DFT results

HSEsol run on Bi11Sc12O44(PO4) (C2, No. 5) finished: volume per atom = 12.1 Å³/atom
PET-MAD, on structures that it relaxed and DFT didn't run on Hf2Ta2C3(10-17) surface (R-3m, No. 166) (remark: on (10−17), next to Ta) finished: MLIP activation barrier E_a for dissociation of adsorbed H2O at MLIP-optimized geometries = 0.36 eV, transition-state energy E_TS for dissociative adsorption of H2O (ML force field for both relaxation and energies) = -0.66 eV, machine-learned force field (MLFF) energy of side-by-side H2O dissociation products at MLFF-optimized geometries = -2.62 eV
a fit to the RPA's screening (on r2SCAN's bands) run on SiTe3 (P2_1/c, No. 14) finished: inverse range of the dielectric screening = 1.08 Å⁻¹
HSE06 run on Li2Ca3Zn2P4 (C2/m, No. 12) finished: calculated bandgap = 1.45 eV